Computed values

| Crystal | Space group | System | Theory | Remark | Surface energy σ [J m-2] |
|---|---|---|---|---|---|
| orthorhombic Mg₂O₃Zn(010) slab | Cmmm | 12.7 Å film | r²SCAN+rVV10 | - | 1.17 |
| orthorhombic BaMgO₂(010) slab | Pnma | 8.7 Å film | r2SCAN | doubtful: it includes the strain energy of another functional's geometry | 1.27 |
| hexagonal PdScSi(112̄0) slab | P6̄m2 | 8.4 Å film | r2SCAN | - | 1.76 |
| orthorhombic Co₂Ni₄Pt(010) slab | Imm2 | 5.2 Å film | PBEsol | - | 2.67 |
| orthorhombic ordered Mg₀.₂₅Zn₀.₇₅O(110) slab | Cmcm | 11.0 Å film | SevenNet-l3i5 (machine-learned potential) | - | 0.73 |
| tetragonal ordered ScIn₀.₈Ga₀.₂(110) slab | P4/mmm | 9.0 Å film | r2SCAN | - | 1.05 |
| trigonal ordered AlAs₀.₂₅Sb₀.₇₅(112̄0) slab | P3m1 | 4.3 Å film | LDA | doubtful: it includes the strain energy of another functional's geometry | 0.61 |
| Y4SnTe4 | C2/m | (010) surface, 8.6 Å film | PBEsol | - | 0.82 |
| tetragonal ordered Cs₀.₈K₀.₂Au(110) slab | P4/mmm | 11.7 Å film | PBEsol | - | 0.19 |
| Ti3InN | C2/m | (100) surface, 17.7 Å film | SCAN+rVV10 | doubtful: it includes the strain energy of another functional's geometry | 1.87 |
| PdAuBi6 | R-3 | (11-20) surface, 3.5 Å film | HISS | doubtful: it includes the strain energy of another functional's geometry | 0.43 |
| orthorhombic CrW₂(001) slab | Cmcm | 4.3 Å film | MS-PBEl | doubtful: it includes the strain energy of another functional's geometry | 3.30 |
| tetragonal GeHfO₄(101) slab | I4₁/a | 8.8 Å film | MACE-MPA-0 (machine-learned potential) | - | 1.43 |
| Mg3ZrAu2 | Pmc21 | (110) surface, 4.0 Å film | HSE06 | doubtful: it includes the strain energy of another functional's geometry | 1.17 |
| monoclinic ordered RuGe₀.₅Si₀.₅(100) slab | P2₁ | 9.5 Å film | PET-OMAD-S (machine-learned potential) | - | 2.05 |
| monoclinic Hf₂NiP(010) slab | P2₁/m | 3.6 Å film | HSE06 | doubtful: it includes the strain energy of another functional's geometry | 2.36 |
| tetragonal CoNa₂O₄Sr(100) slab | I4̄ | 11.4 Å film | r2SCAN | - | 0.80 |
| BaMg2Ag2Ga2 | R-3m | (10-11) surface, 7.8 Å film | PET-MAD-S 1.6 (machine-learned potential) | - | 1.03 |
| monoclinic Ge₃SSeTe(010) slab | Cm | 4.0 Å film | PBEsol | - | 0.27 |
| HfRuNiSi2 | I-4m2 | (100) surface, 3.8 Å film | MACE-MPA-0 (machine-learned potential) | - | 1.98 |
| HfZr4C5 | I4/mmm | (110) surface, 7.0 Å film | HSE06 | doubtful: it includes the strain energy of another functional's geometry | 1.77 |
| Ta5WMo4 | P4/mmm | (110) surface, 4.5 Å film | HISS | doubtful: it includes the strain energy of another functional's geometry | 3.29 |
| orthorhombic SSeTeZn₃(100) slab | Imm2 | 6.1 Å film | r2SCAN | - | 0.41 |
| orthorhombic AgBa₆Mg₅(100) slab | Cmmm | 9.0 Å film | PET-OMAD-S (machine-learned potential) | - | 0.33 |